## TmZnIn (P63/mmc)
DFT (r2SCAN) results
atomic volume: 23 Å3/atom

## CdCaO₂ (No. 129)
DFT (r2SCAN) results
atomic volume: 13 Å3/atom

## GaBiSe2Te (P3m1), +0.8% biaxial strain in the (0001) plane
r²SCAN+D3(BJ) results
atomic volume: 27 Å3/atom

## Cd₅MgSe₆ (No. 189)
DFT-PBEsol results
atomic volume: 26 Å3/atom

## Pb2Zn4SSe5 (P3m1)
PET-OMat-S (machine-learned potential) results
atomic volume: 27 Å3/atom

## C₄H₅NO₄Se (No. 2)
rVV10 results
atomic volume: 11 Å3/atom

## ordered Hf₀.₅Zr₀.₅Pt₆In (No. 139)
DFT (r2SCAN) results
atomic volume: 16 Å3/atom

## NaBrF₂ (No. 166), at 5 GPa
DFT-PBEsol results
atomic volume: 16 Å3/atom

## AlSr₂BaO₄F (No. 140)
r²SCAN+D3(BJ)-ATM results
atomic volume: 15 Å3/atom

## Ni₄Pt₂PdFe (No. 115), at 12 GPa
EAM (force field) results
atomic volume: 12 Å3/atom

## PbGe₄Se₃Te₂ (No. 107)
DFT (LDA) results
atomic volume: 25 Å3/atom

## AlGa₂Fe₅ (No. 139), no spin
rMS-RPBEl results
atomic volume: 11 Å3/atom